Formula & Space group & Method & Remark & ΔHf [eV per atom] \\
\hline
AuRhCu2 & P4/mmm, #123 & PBEsol & - & 0.1 \\
RbKSe & P42/mmc, #131 & PBEsol & - & -1.1 \\
TiSnS4 & P2221, #17 & PBEsol & - & -0.7 \\
Cd4HgSeTe4 & R3m, #160 & PBEsol & - & -0.4 \\
MgCdZn4S6 & P3m1, #156 & r2SCAN & - & -1.1 \\
CdHg3ZnS5 & R3m, #160 & r2SCAN & - & -0.5 \\
Pb2SeTe & I-42d & WC & doubtful: it includes the strain energy of another functional's geometry & -0.2 \\
Ba3SrC8 & C2, #5 & PET-OMat-S (machine-learned potential) & - & 0.0 \\